Calculated properties

Crystal	Case	Theory	Remark	Quadrupole coupling C_Q of ¹⁷O [MHz]
a-InGaZnO4 model prepared by cooling at 270 K/ps	O atom (bonded to 1 In, 1 Ga and 1 Zn; 2.86 Å from the defect) at an O vacancy (charge 0; the missing O was bonded to 2 In, 1 Ga and 1 Zn; nearest metals Ga at 1.6 Å, In at 1.9 Å, Zn at 2.0 Å, In at 2.3 Å and In at 3.6 Å)	HSE06 on r²SCAN geometries	such values missed their lab check; a learned potential made the glass	2.74